Simulation summary

r²SCAN+rVV10 run on clean TiN(100), reaction NH3 → NH2* + H* (dissociative adsorption), in-plane supercell area 1.16 nm² (remark: its electronic state is in doubt) finished: transition-state interatomic distance of the H–N bond broken in the reaction = 1.47 Å, lower bound on the imaginary frequency of the transition state = 857 cm-1
r²SCAN+rVV10 run on β-Si3N4(0001) with 6.0 NH2 and 6.0 NH per nm², reaction N-H* + Co(iPr-amd)2 → N-Co(iPr-amd)* + HiPr-amd (first ligand exchange; iPr-amd = N,N'-diisopropylacetamidinato), 1.50 nm² cell finished: TS distance between the H and N atoms that become bonded = 1.28 Å, TS distance between the Co and N atoms that become bonded = 2.15 Å, transition-state interatomic distance of the N–H bond broken in the reaction = 1.32 Å, transition-state interatomic distance of the Co–N bond broken in the reaction, smaller of two values = 2.03 Å, TS bond length of the longer of the two Co–N bonds that are cleaved = 3.00 Å, lower bound on the imaginary frequency of the transition state = 1082 cm-1
r²SCAN+rVV10 run on Si(100)-(2×1), with one H on each dimer atom, reaction Si-H* + SiH3(NMe2) → Si-SiH3* + HNMe2 (ligand exchange on a hydrogen-ended surface), 1.18 nm² cell finished: saddle-point distance R(H···N) of the bond formed in the reaction = 1.07 Å, Si···Si distance at the TS (bond formation) = 3.21 Å, saddle-point distance R(Si···H) of the bond broken in the reaction = 2.26 Å, saddle-point distance R(Si···N) of the bond broken in the reaction = 1.86 Å